Q: What does PBEsol give for Va_Te^0 in rhombohedral CsCrTe2 (R-3m) (vs. pure elements, 28 atoms/cell)?
A: The formation energy E_f is 2.36 eV.